{"formula": "TaMoCo", "sg": "I4mm", "xc": "DFT-LDA", "remark": "doubtful: it includes the strain energy of another functional's geometry", "enthalpy of formation [eV atom⁻¹]": 0.10}
{"formula": "Hf₃Se₅Te", "sg": "R3", "xc": "rev-vdW-DF2", "enthalpy of formation [eV atom⁻¹]": -1.25}